First-principles data

Q: What does DFT-r2SCAN give for the (12-1) surface of Cu8InSn3S12 (space group P1)?
A: The surface formation energy is 0.43 J m-2.

Task: estimate the DFT-r2SCAN result for the (0001) facet of Ca2Al3Ge (space group R-3m).
Answer: surface formation energy 0.81 J m-2

Task: estimate the DFT-r2SCAN result for the (001) facet of Sc2TiN3 (space group I4/mmm).
Answer: surface formation energy 1.29 J m-2

Task: estimate the DFT-r2SCAN result for the (10-11) facet of Zr5C3As2 (space group R-3m).
Answer: surface formation energy 1.88 J m-2

Task: estimate the r2SCAN+rVV10 result for the (0001) facet of Hf2PSe2 (space group R-3m).
Answer: surface formation energy 0.18 J m-2

Task: estimate the DFT-r2SCAN result for the (105) facet of NaSmO2 (space group I41/amd).
Answer: surface formation energy 0.97 J m-2

Q: What does DFT-r2SCAN give for the (041) facet of ZrPdGa2 (space group Cmcm)?
A: The surface formation energy is 1.50 J m-2.

Task: estimate the r2SCAN+rVV10 result for the (123) facet of kesterite Cu2MgSnSe4 (remark: may be polar).
Answer: surface formation energy 0.62 J m-2

Task: estimate the DFT-r2SCAN result for the (112) facet of K2Au3 (space group Immm).
Answer: surface formation energy 0.39 J m-2

Task: estimate the DFT-r2SCAN result for the (20-1) surface of Cu8Ga7SbO16 (space group C2/m).
Answer: surface formation energy 0.52 J m-2

Task: estimate the r2SCAN+U result for the (001) facet of SrV4O9 (space group P4/n).
Answer: surface formation energy 0.49 J m-2

Q: What does DFT-r2SCAN give for the (211) facet of Hg2GeSiP4 (space group I-4)?
A: The surface formation energy is 0.69 J m-2.

Task: estimate the r2SCAN+rVV10 result for the (10-10) facet of TlInS2-III (space group P63/mmc).
Answer: surface formation energy 0.49 J m-2

Task: estimate the DFT-r2SCAN result for the (100) facet of Mg3NF3 (space group Pm-3m).
Answer: surface formation energy 0.90 J m-2

Q: What does DFT-r2SCAN give for the (100) facet of ordered ZnTe0.125Se0.875 (space group F-43m)?
A: The surface formation energy is 0.55 J m-2.

Q: What does DFT-r2SCAN give for the (110) facet of Sr2Ag2Al (space group Fdd2)?
A: The surface formation energy is 0.66 J m-2.